the gas-phase oxidative addition Mo(CH2CHCH2)Cp(CO) + NH3 → MoH(CH2CHCH2)(NH2)Cp(CO) by PBE0-D3(BJ)//ωB97X-D3(BJ) (remark: the same calculation in ωB97M-V missed its lab check on activation energies) → activation enthalpy at 298 K (from separated reactants, singlet path) 21.0 kJ/mol
the gas-phase reaction Si(OCH3)3(CH2CH2CH3) + cyclo[CH2SiH2CH2SiH2] → Si(OCH3)2(CH2CH2CH3)(CH2SiH2CH2SiH2OCH3), second reactant: a molecular model of a carbosilane ring of two Si; surface modeled: a low-k organosilicate by PBE0-D3(BJ)//ωB97X-D3(BJ) (remark: not checked against measurements) → activation enthalpy at 298 K (from separated reactants, singlet path) 142.4 kJ/mol
the gas-phase reaction Si(OEt)4 + H2O → Si(OH)(OEt)3 + EtOH by ωB97M(2)//PBE0-D3(BJ) (remark: not checked against measurements; the barrier from the reactants' complex may be much higher) → activation enthalpy at 298 K (one step, from separated reactants) 87.7 kJ/mol
gas-phase reaction SiMe3(NMe2) + H2O → SiMe3(OH) + HNMe2 by r2SCAN-D4//PBE0-D3(BJ) (remark: not checked against measurements; the barrier from the reactants' complex may be much higher) → activation enthalpy at 298 K (one step, from separated reactants) 70.0 kJ/mol
gas-phase reaction GaBr3 + NH3 → GaBr2(NH2) + HBr by ωB97M(2)//ωB97M-V (remark: not checked against measurements; the saddle lies below the separated products; the barrier from the reactants' complex may be much higher) → activation enthalpy at 298 K (one step, from separated reactants) 52.3 kJ/mol
gas-phase reaction Ni(EtCp)2 + H2 → Ni(EtCp)H + EtCpH by ωB97M-V//PBE0-D3(BJ) (remark: not checked against measurements; oxidative addition wasn't searched) → activation enthalpy at 298 K (one step, from separated reactants) 155.0 kJ/mol, Gibbs energy of activation at 298 K and 1 bar (one step, from separated reactants) 189 kJ/mol, Gibbs energy of activation at 500 K and 1 bar (one step, from separated reactants) 214 kJ/mol, Gibbs energy of activation at 700 K and 1 bar (one step, from separated reactants) 239 kJ/mol
gas-phase reaction TiCl3(NEt2) → TiCl3(NHEt) + C2H4 by PBE0-D3(BJ) (remark: not checked against measurements) → activation enthalpy at 298 K (one step) 288.1 kJ/mol, activation entropy at 298 K and 1 bar (one step) 6 J/(mol K)
the gas-phase abstraction TaF5 + CH3 → TaF4 + CH3F by PW6B95-D3(BJ)//ωB97X-D3(BJ) (remark: the same calculation in ωB97M-V missed its lab check on activation energies; strong spin-orbit coupling is left out) → activation enthalpy at 298 K (from separated reactants, doublet path) 127.7 kJ/mol
exchange reaction WCl5(g) + SiH(CH3)3(g) → WHCl4(g) + SiCl(CH3)3(g) by PBE0-D3(BJ)//ωB97X-D3(BJ) (remark: not checked against measurements; strong spin-orbit coupling is left out) → activation enthalpy at 298 K (from separated reactants, doublet path) 16.6 kJ/mol
gas-phase oxidative addition Ir(EtCp) + H2O → IrH(EtCp)(OH) by ωB97M-V//ωB97X-D3(BJ) (remark: this method missed its lab check on activation energies; strong spin-orbit coupling is left out) → activation enthalpy at 298 K (from separated reactants, triplet path) -30.3 kJ/mol
the gas-phase reaction Ga(NiPr2)3 → GaH(NiPr2)2 + iPrN=CMe2 by r2SCAN-D4//PBE0-D3(BJ) (remark: not checked against measurements) → activation enthalpy at 298 K (one step) 135.5 kJ/mol
gas-phase reaction SiCl3(CH2CH2CH3) + cyclo[NHSiH2NHSiH2] → SiCl2(CH2CH2CH3)(cyclo[NSiH2NHSiH2]) + HCl, second reactant: a molecular model of a silazane ring of two Si; surface modeled: silicon nitride by PBE0-D3(BJ)//ωB97X-D3(BJ) (remark: not checked against measurements; a structure keeps a stray imaginary mode; part of the path wasn't followed, so the barrier may be higher) → activation enthalpy at 298 K (from separated reactants, singlet path) 38.0 kJ/mol
gas-phase reaction TaCl4(NiPr2) → TaHCl4 + iPrN=CMe2 by CCSD(T)//PBE0-D3(BJ) (remark: not checked against measurements; the saddle lies below the separated products) → activation enthalpy at 298 K (one step) 186.4 kJ/mol
gas-phase reaction GeMe3(NHtBu) → GeMe3(NH2) + Me2C=CH2 by ωB97M-V//PBE0-D3(BJ) (remark: not checked against measurements) → activation enthalpy at 298 K (one step) 275.2 kJ/mol, Gibbs energy of activation at 298 K and 1 bar (one step) 275 kJ/mol, Gibbs energy of activation at 500 K and 1 bar (one step) 275 kJ/mol, Gibbs energy of activation at 700 K and 1 bar (one step) 276 kJ/mol
gas-phase reaction GaMe2(vinyl) → GaHMe2 + C2H2 by ωB97M-V//PBE0-D3(BJ) (remark: not checked against measurements) → activation enthalpy at 298 K (one step) 214.4 kJ/mol, Gibbs energy of activation at 298 K and 1 bar (one step) 219 kJ/mol, Gibbs energy of activation at 500 K and 1 bar (one step) 220 kJ/mol, Gibbs energy of activation at 700 K and 1 bar (one step) 220 kJ/mol
the gas-phase abstraction Cu(iPr-amd) + H → Cu(CH3CH(CH3)NC(CH2)NCH(CH3)CH3) + H2, iPr-amd: N,N'-diisopropylacetamidinate by r2SCAN-D4//ωB97X-D3(BJ) (remark: the same calculation in ωB97M-V missed its lab check on activation energies) → activation enthalpy at 298 K (from separated reactants, doublet path) -1.6 kJ/mol
gas-phase reaction YCp3 + HF → YCp2F + CpH by PBE0-D3(BJ) (remark: not checked against measurements; the reactants first form a complex; the barrier from the reactants' complex may be much higher) → activation enthalpy at 298 K (one step, from separated reactants) -33.3 kJ/mol, activation entropy at 298 K and 1 bar (one step, from separated reactants) -125 J/(mol K)
gas-phase conversion of SiCl(CH3)3 to SiCl2(CH3)2 via protonolysis by HCl with release of CH4 by r2SCAN-D4//ωB97X-D3(BJ) (remark: the same calculation in ωB97M-V missed its lab check on activation energies) → activation enthalpy at 298 K (from separated reactants, singlet path) 134.5 kJ/mol
gas-phase reaction VO(OiPr)3 → V(O)H(OiPr)2 + Me2CO by r2SCAN-D4//PBE0-D3(BJ) (remark: not checked against measurements) → activation enthalpy at 298 K (one step) 199.2 kJ/mol
gas-phase oxidative addition IrCp(CO) + CH4 → IrH(CH3)Cp(CO) by r2SCAN-D4//ωB97X-D3(BJ) (remark: the same calculation in ωB97M-V missed its lab check on activation energies; strong spin-orbit coupling is left out) → activation enthalpy at 298 K (from separated reactants, triplet path) 124.3 kJ/mol
gas-phase reaction InMe2(tBu) → InHMe2 + Me2C=CH2 by r2SCAN-D4//PBE0-D3(BJ) (remark: not checked against measurements) → activation enthalpy at 298 K (one step) 135.7 kJ/mol
gas-phase reaction Ga(OEt)3 → GaH(OEt)2 + MeCHO by ωB97M-V//PBE0-D3(BJ) (remark: not checked against measurements) → activation enthalpy at 298 K (one step) 148.9 kJ/mol, Gibbs energy of activation at 298 K and 1 bar (one step) 148 kJ/mol, Gibbs energy of activation at 500 K and 1 bar (one step) 147 kJ/mol, Gibbs energy of activation at 700 K and 1 bar (one step) 145 kJ/mol
gas-phase conversion of SiH2Cl2 to SiHCl2N(CH3)2 via protonolysis by HN(CH3)2 with release of H2 by ωB97M-V//ωB97X-D3(BJ) (remark: this method missed its lab check on activation energies) → activation enthalpy at 298 K (from separated reactants, singlet path) 111.6 kJ/mol
gas-phase reaction Ru(cyclo[CHCHCHCHN])(EtCp) + Si(OH)4 → Ru(OSi(OH)3)(EtCp) + cyclo[CHCHCHCHNH], second reactant: a molecular model of a silanol, in a model with no Si-H; surface modeled: silica by r2SCAN-D4//ωB97X-D3(BJ) (remark: not checked against measurements; the saddle lies below the separated products) → activation enthalpy at 298 K (from separated reactants, singlet path) 65.6 kJ/mol
the gas-phase reaction Si2H6 + H2O → SiH2(SiH3)(OH) + H2 by ωB97M(2)//PBE0-D3(BJ) (remark: not checked against measurements; the barrier from the reactants' complex may be much higher) → activation enthalpy at 298 K (one step, from separated reactants) 157.2 kJ/mol
the gas-phase reaction ZnMe(NEt2) → ZnHMe + EtN=CHMe by ωB97M(2)//PBE0-D3(BJ) (remark: not checked against measurements) → activation enthalpy at 298 K (one step) 171.9 kJ/mol
gas-phase reaction HfCp2Cl2 + SiH(OSiH3)3 → Hf(Si(OSiH3)3)CpCl2 + CpH, second reactant: a molecular model of a hydride; surface modeled: silica by PW6B95-D3(BJ)//ωB97X-D3(BJ) (remark: not checked against measurements) → activation enthalpy at 298 K (from separated reactants, singlet path) 216.4 kJ/mol
gas-phase reaction MoOCl4 + cyclo[OSiH2OSiH2] → MoO(OSiH2OSiH2Cl)Cl3, second reactant: a molecular model of a siloxane ring of two Si; surface modeled: silica by PW6B95-D3(BJ)//ωB97X-D3(BJ) (remark: not checked against measurements) → activation enthalpy at 298 K (from separated reactants, singlet path) -30.0 kJ/mol
exchange reaction Ti(CH3)Cl3(g) + Si2H6(g) → TiH(CH3)Cl2(g) + SiH3SiH2Cl(g) by r2SCAN-D4//ωB97X-D3(BJ) (remark: not checked against measurements; the saddle lies below the separated products) → activation enthalpy at 298 K (from separated reactants, singlet path) 111.1 kJ/mol
gas-phase reaction Si(OMe)4 + H2O → Si(OH)(OMe)3 + MeOH by ωB97M(2)//PBE0-D3(BJ) (remark: not checked against measurements; the barrier from the reactants' complex may be much higher) → activation enthalpy at 298 K (one step, from separated reactants) 90.7 kJ/mol
exchange reaction SiH3N(CH3)2(g) + SiH2I2(g) → SiH3I(g) + SiH2IN(CH3)2(g) by PW6B95-D3(BJ)//ωB97X-D3(BJ) (remark: not checked against measurements) → activation enthalpy at 298 K (from separated reactants, singlet path) 42.1 kJ/mol
gas-phase reaction AlH2(nPr) → AlH3 + propene by ωB97M-V//PBE0-D3(BJ) (remark: this method missed its lab check; the saddle lies below the separated products) → activation enthalpy at 298 K (one step) 105.4 kJ/mol, Gibbs energy of activation at 298 K and 1 bar (one step) 111 kJ/mol, Gibbs energy of activation at 500 K and 1 bar (one step) 114 kJ/mol, Gibbs energy of activation at 700 K and 1 bar (one step) 117 kJ/mol